Calculations on ordered PdIn0.5Ga0.5 [Fm-3m] with SevenNet-0 (machine-learned potential) yield a C11 of 124.1 GPa, a C12 of 122.9 GPa and a C44 of -21.18 GPa.

With r2SCAN+D3(BJ), we obtain for Ta2SnS4Se2 [C2/m] a lowest optical-branch frequency at the BZ center (negative for an imaginary mode) of 29.16 cm-1.